According to RPBE//rev-vdW-DF2, RhF adsorbed on Rh(111) precovered with 9.9 AlF per nm² (1.01 nm² cell) (remark: the same calculation in rev-vdW-DF2 missed its lab check on clean surfaces; the layer rearranges into a higher form than its reference, and a lower one may exist; an adsorbed state may be short-lived) has a formation energy (against Rh(s), HF(g) and H2(g)) of 0.73 eV and a change in adsorption energy from the clean surface (positive if weaker) of -0.27 eV. At the RPBE//rev-vdW-DF2 level, the reaction Ru(chd)(CO)2* → Ru(CO)2* + chd* on Ru(10-11) (chd: 1,3-cyclohexadiene) (remark: only an estimate, as no saddle converged) shows an activation barrier from the adsorbed reactant of 0.92 eV. According to r²SCAN+rVV10, an isolated slab with 4 metal-atom layers built from bulk ferroelectric Pca21 ZrO<sub>2</sub> in the (001) orientation (polar axis [001], 2 H<sub>2</sub>O added to each side of the 27 Å² surface cell, positive and negative refer to the as-cut polarization) (remark: not checked against measurements) has an energy of the crystal that it was cut from relative to the bulk monoclinic (P21/c) phase of 34.8 meV per cation. At the optB88-vdW//rev-vdW-DF2 level, the reaction Ni(dmap)2(g) + 2 SiH4(g) → NiSi2(s) + 2 CH3CHCHN(CH3)CH3(g) + 3 H2(g) + 2 H2O(g) (dmap: 1-dimethylamino-2-propoxide) (remark: this method missed its lab check, putting depositions too far uphill) shows an electronic reaction energy of -0.75 eV, a reaction free energy with each gas at 1 bar (200 °C) of -3.92 eV, a reaction free energy with each gas at 1 bar (300 °C) of -4.56 eV and a reaction free energy with each gas at 1 bar (400 °C) of -5.19 eV. At the HSE06 on r²SCAN geometries level, an O atom (bonded to 2 In and 2 Zn; 3.15 Å from the defect) at an O vacancy holding two H (charge +2; as one H on metal and a hydroxyl; the missing O was bonded to 4 In; nearest metals In at 2.0 Å, In at 2.1 Å, In at 2.4 Å, In at 2.6 Å and In at 3.5 Å) in amorphous InZnO_x (In/Zn = 1/1) (remark: such values missed their lab check; a learned potential made the glass; the sign means little, as η is near 1) shows a quadrupole coupling C_Q of ¹⁷O of -1.62 MHz. At the ωB97X-D3(BJ) level, gaseous HfCl2⁻ (doublet, anion of: hafnium dichloride) shows a Hirshfeld charge on the Hf atom of -0.25 e, a Hirshfeld charge on each Cl atom of -0.38 e, a Hirshfeld spin population on the Hf atom of 0.98 and a Hirshfeld spin population on each Cl atom of 0.01. At the r²SCAN-D4//PBE0-D3(BJ) level, the gas-phase reaction AlMe2(SiH3) → AlMe(SiH3) + Me (remark: not checked against measurements) shows a bond dissociation enthalpy at 298 K of 311.8 kJ/mol. According to LAK with a full core hole on r²SCAN geometries, an O atom (neighbours Zn at 1.98 Å (which has 3 O), In at 2.08 Å (6 O), In at 2.16 Å (6 O); 3.37 Å from the defect) at an O vacancy (charge 0; the missing O was bonded to 1 In and 2 Zn; nearest metals In at 1.8 Å, Zn at 1.8 Å, Zn at 2.2 Å, Zn at 2.8 Å and In at 3.4 Å) in In-Ga-Zn oxide (amorphous, 1:1:2 metal atomic ratio) (remark: such values missed their lab check; a learned potential made the glass) has a shift of the onset of the O K-edge absorption (relative to the same atom without the defect) of -0.70 eV and a shift of the centroid of the O K-edge absorption (relative to the same atom without the defect) of 0.09 eV. According to r²SCAN, a phosphorus substitutional on aluminum in L12 Al<sub>3</sub>Sc (remark: not checked against measurements) has a relaxation volume of -3.0 Å³, a slope of the formation energy with tensile biaxial strain in the (001) plane (minimum over orientations) of 6 meV/%, a slope of the formation energy with tensile biaxial strain in the (001) plane (maximum over orientations) of 72 meV/%, a slope of the formation energy with tensile strain under uniaxial stress along [100] (minimum over orientations) of -25 meV/% and a slope of the formation energy with tensile strain under uniaxial stress along [100] (maximum over orientations) of 30 meV/%. At the HSE06 on r²SCAN geometries level, an O atom (neighbours Ga at 1.84 Å (which has 4 O), In at 2.12 Å (5 O), In at 2.20 Å (5 O); 2.53 Å from the defect) at an O vacancy (charge +1; the missing O was bonded to 2 In and 1 Ga; nearest metals In at 1.9 Å, In at 2.0 Å, Ga at 2.3 Å, Ga at 3.6 Å and Ga at 3.6 Å) in amorphous In-Ga oxide (In:Ga = 1:1) (remark: a learned potential made the glass; this form is never the stable one in HSE06) shows a net s spin on the atom (in its PAW sphere) of 0.006 electrons and a net p spin on the atom (in its PAW sphere) of 0.037 electrons. At the PBEsol ΔSCF on r²SCAN+rVV10 geometries level, a surface O atom (bonded to Si, and to Si of the adsorbate; 0.4 Å below the adsorbate-free surface's top heavy atom) beside the adsorbed product of the step O-H* + SiMe3(OMe) → O-SiMe2(OMe)* + CH4 on amorphous SiO<sub>2</sub> with 4.1 OH groups/nm² (0.69 nm⁻² coverage) (remark: its lab check passed, but had no case like this; one small patch, and a learned potential made the glass; the surface is metastable, as it has a lower form; the product may have lower forms) shows a core-level O 1s binding energy (from the vacuum level of the adsorbate-free surface, calibrated to one measured line) of 537.82 eV and a core-level O 1s binding-energy shift (relative to the substrate's own line) of -0.34 eV. According to B2GP-PLYP-D3(BJ)//ωB97X-D3(BJ), the gas-phase dissociative electron attachment e⁻ + TiCl3(OPh) → TiCl2(OPh) + Cl⁻ (remark: not checked against measurements) has a thermochemical threshold energy at 0 K of 0.62 eV.